DFT results

Task: estimate the DFT-r2SCAN result for Ta4ReP5 [I4/m].
Answer: width of the photon-energy interval showing hyperbolic behaviour 0.00 eV, C* 6, L* 83, a* 2, b* color value (+ yellow, − blue) 6 and minimum principal-axis plasma energy ħω_p,min 3.05 eV

Q: What does DFT-r2SCAN give for BaMg5 [P6/mmm]?
A: The width of the photon-energy interval showing hyperbolic behaviour is 0.00 eV, the C* is 2, the L* is 89, the a* is 0.00, the b* color value (+ yellow, − blue) is 1 and the minimum principal-axis plasma energy ħω_p,min is 4.13 eV.

Q: What does DFT-r2SCAN give for InMg3 [I4/mmm, tetragonal]?
A: The width of the photon-energy interval showing hyperbolic behaviour is 0.00 eV, the C* is 2, the L* is 93, the a* is 1, the b* color value (+ yellow, − blue) is -1 and the minimum principal-axis plasma energy ħω_p,min is 6.06 eV.

Task: estimate the r2SCAN+rVV10 result for Be2Zr [P6/mmm, hexagonal].
Answer: width of the photon-energy interval showing hyperbolic behaviour 0.00 eV, C* 16, L* 75, a* 6, b* color value (+ yellow, − blue) 15 and minimum principal-axis plasma energy ħω_p,min 4.40 eV

Task: estimate the r2SCAN+rVV10 result for LiSb2Tl [P4/mmm, tetragonal].
Answer: width of the photon-energy interval showing hyperbolic behaviour 0.00 eV, C* 1, L* 81, a* 0.00, b* color value (+ yellow, − blue) 1 and minimum principal-axis plasma energy ħω_p,min 3.30 eV

Task: estimate the DFT-r2SCAN result for AsB5Ca [P4mm, tetragonal].
Answer: width of the photon-energy interval showing hyperbolic behaviour 0.94 eV, C* 8, L* 70, a* 0.00, b* color value (+ yellow, − blue) 8 and minimum principal-axis plasma energy ħω_p,min 2.76 eV

Task: estimate the r2SCAN+rVV10 result for BaIn2Mg2 [I4/mmm, tetragonal].
Answer: width of the photon-energy interval showing hyperbolic behaviour 0.00 eV, C* 11, L* 80, a* -1, b* color value (+ yellow, − blue) 11 and minimum principal-axis plasma energy ħω_p,min 4.28 eV

Q: What does r2SCAN+rVV10 give for Cd2LuSn [P4/mmm, tetragonal]?
A: The width of the photon-energy interval showing hyperbolic behaviour is 0.00 eV, the C* is 5, the L* is 87, the a* is -1, the b* color value (+ yellow, − blue) is 5 and the minimum principal-axis plasma energy ħω_p,min is 5.36 eV.

Task: estimate the r2SCAN+rVV10 result for CsPo4Tl [P4/mmm, tetragonal].
Answer: width of the photon-energy interval showing hyperbolic behaviour 2.67 eV, C* 10, L* 86, a* -2, b* color value (+ yellow, − blue) 10 and minimum principal-axis plasma energy ħω_p,min 0.46 eV

Q: What does DFT-r2SCAN give for HgPbPd9Tl [I4mm, tetragonal]?
A: The width of the photon-energy interval showing hyperbolic behaviour is 0.00 eV, the C* is 3, the L* is 81, the a* is 3, the b* color value (+ yellow, − blue) is 2 and the minimum principal-axis plasma energy ħω_p,min is 3.39 eV.

Q: What does DFT-r2SCAN give for MgNiSb [Pnma, orthorhombic]?
A: The width of the photon-energy interval showing hyperbolic behaviour is 0.00 eV, the C* is 10, the L* is 66, the a* is 3, the b* color value (+ yellow, − blue) is -9 and the minimum principal-axis plasma energy ħω_p,min is 3.57 eV.

Task: estimate the DFT-r2SCAN result for Au3Zn [I4/mmm, tetragonal].
Answer: width of the photon-energy interval showing hyperbolic behaviour 0.00 eV, C* 17, L* 85, a* 9, b* color value (+ yellow, − blue) 14 and minimum principal-axis plasma energy ħω_p,min 5.85 eV